The nitrogen–nitrogen complex (N_O–N_O) in monoclinic zirconia (charge +1, spin 1/2, on the O site with 3 Zr at a mean 2.09 Å and the O site with 3 Zr at a mean 2.09 Å, about C1 symmetry, nucleus: Zr with 6 O at 2.04 to 2.30 Å and 1 N at 2.22 Å, 3.07 Å from the atom with the most spin) was studied in HSE06 hybrid DFT (remark: the isotropic part lacks core polarization), where its ⁹¹Zr dipolar hyperfine term T (A∥ = a_iso + 2T) equals -7.28 MHz.
The hydrogen–yttrium complex (Hᵢ–Y_Zr) in HZO (HfZrO₄) (space group Pc) (polar orthorhombic phase, Hf and Zr in alternate (001) planes, charge +1, spin 1/2, about C1 symmetry, nucleus: Zr with 7 O at 2.07 to 2.20 Å and 1 H at 2.43 Å, 3.2 Å from the atom with the most spin) was studied in HSE06 hybrid DFT (remark: a lower, rearranged state exists; the isotropic part lacks core polarization), where its ⁹¹Zr dipolar hyperfine term T (A∥ = a_iso + 2T) equals -0.18 MHz.